Computed values

We ran LDA on r²SCAN+rVV10 geometries on an MFM capacitor at 0 V (ferroelectric: Pca21 Hf$_{0.5}$Zr$_{0.5}$O$_2$ (111), both electrodes: Ir (111)) (6 cation planes thick, ordered alloy, fcc Ir strained to fit the film, abrupt single-domain model, polarization counted from cubic fluorite, with 1/2 F added for each outermost cation at its top interface, polarized away from the top interface) (remark: not checked against measurements; includes any change in the interface's reconstruction) and found that its energy change from the stoichiometric interface (relative to F2 at 0 K, uncorrected) is -2.68 eV per F added.